DFT results

At the DFT (PBE) level, the (11-20) facet of NbTaLi2O6 [R-3, no. 148] (10.3 Å thick layer) (remark: doubtful: it includes the strain energy of another functional's geometry) shows a surface energy of 0.9 J/m2.
According to DFT (PBE), the (100) facet of LiZrSiAs [P4/nmm, no. 129] (7.3 Å thick layer) has a work function of 4.0 eV.
Experiment gives ZnTe (F-43m) an electron affinity of 3.5 eV (300 K). At the PBE+D3(BJ) level, the (10-10) facet of wurtzite ZnTe [P63mc, no. 186] (7.4 Å thick layer) shows an electron affinity of 3.0 eV.
At the DFT (PBEsol) level, Na2Li2TeSe [R3m] shows a lattice constant a of 4.722 Å and a lattice constant c of 23.04 Å.
At the DFT (PBEsol) level, the (001) facet of CaSrSi [Pnma, no. 62] (9.0 Å thick layer) shows a surface energy of 0.7 J/m2.
According to vdW-DF, NbScSi2 [Pmn21, no. 31] (remark: doubtful: it includes the strain energy of another functional's geometry) has an energy of formation of -0.6 eV/atom.
At the MACE-MPA-0 (machine-learned potential) level, SnIn3 [I4/mmm, no. 139] shows a volume of 27 Å³/atom.
At the DFT (PBEsol) level, the (11-20) facet of InAl3AsSb3 [R3m, no. 160] (13.0 Å thick layer) shows a mean distance to the nearest neighbour of 2.580 Å, a distance between the film's outermost nuclei of 12.29 Å and a shortest distance between two atoms of 2.439 Å.